First-principles data

Q: What does SCAN give for a neutral fluorine interstitial (Fᵢ) in tetragonal CdZnO₂ in P4̄m2, #115 (32 atoms per supercell, pure elements as reference) (remark: doubtful: it includes the strain energy of another functional's geometry)?
A: The formation energy is -0.7 eV.

Task: estimate the r2SCAN meta-GGA result for the wurtzite boron nitride(112̄0) surface (7.6-Å-thick slab).
Answer: electron affinity 2.3 eV
As measured, BN (cubic, F-43m) has an electron affinity of -0.3 eV.

Q: What does DFT (PBE) give for the hexagonal W₂AlN(101̄0) surface in P6₃/mmc, #194 (7.4-Å-thick slab)?
A: The mean distance to the nearest neighbour is 2.249 Å, the distance between the film's outermost nuclei is 6.417 Å and the shortest distance between two atoms is 2.068 Å.

Q: What does PBE+D3(BJ) give for a selenium dopant on a sulfur site (Se(S)) in α-mercury sulfide (site fraction 1/12)?
A: The substitution energy is 0.1 eV.

Q: What does DFT (PBE) give for a sheet of TiCrBr3Cl3 (remark: doubtful: it includes the strain energy of another functional's geometry)?
A: The formation energy is -1.3 eV per atom.

Task: estimate the DFT (PBEsol) result for the rhombohedral Mg₄GaBi(112̄0) surface in R3̄m, #166 (4.7-Å-thick slab).
Answer: surface energy 0.6 J/m²

Task: estimate the SCAN result for a (001) film of SrSnP (about 9 Å thick (on the ordered crystal's own axes), with In for the outermost Sn).
Answer: computed smallest direct gap 0.866 eV

Task: estimate the DFT (PBEsol) result for the trigonal HgZnSe₂(112̄0) surface in P3m1, #156 (8.3-Å-thick slab).
Answer: computed smallest direct gap 1.222 eV